First-principles data

formula; space group; method; surface energy [J/m2]
monoclinic Ta₁₂MoO₃₃ (110); C2; r2SCAN; 1.1